DFT results

tetragonal NaLa(CN₂)₂ (I422)
functional: r2SCAN+U, at the excited state's structure
depth of the Ce³⁺ 5d level below the conduction band minimum: 0.26 eV

monoclinic Ca₂Gd₄Al₇Si₃O₂₃N (C2), site: Gd1
functional: r2SCAN+U, at the excited state's structure
depth of the Ce³⁺ 5d level below the conduction band minimum: 0.39 eV

La7Gd9Si8O40 (P1), site: La1
functional: r2SCAN+U, at the excited state's structure
depth of the Ce³⁺ 5d level below the conduction band minimum: 0.75 eV